Computed values

formula, symmetry, case, functional, result
cubic VW, Fd-3m, "m/n superlattice, m = 2, n = 2", GGA-PBEsol, electron-phonon coupling parameter 0.405; electron mean free path λ (300 K) 9.018 nm
tetragonal AgV, P4/nmm, at 16 gigapascals, HSE12s, calculated band gap 0.00 eV